C54 TiSi2 (113) twin boundary with S substituting for Ti, areal solute density 2.79 atoms/nm², lattice parameters ordered a < b < c by r²SCAN → min. S-Ti interatomic distance, d_min 2.41 Å, min. S-Si interatomic distance, d_min 2.43 Å, S solute Bader net charge -1.03 e, change in grain boundary normal expansion with respect to the clean boundary 0.05 Å